First-principles data

[AM05] orthorhombic ordered Al0.75Ga0.25Sb0.5As0.5 [Cmm2] (remark: doubtful: it includes the strain energy of another functional's geometry): energy of mixing from Al3GaSb4 and Al3GaAs4 in the P-43m structure = 32.80 meV/atom